DFT results

Tl2O [P-3m1, no. 164], (0001)-oriented surface by r2SCAN+rVV10 -> surface energy γ 0.19 J/m^2
In3N2 [P3m1] by r2SCAN+rVV10 -> shear modulus G 29 GPa, modulus of elasticity in tension 78 GPa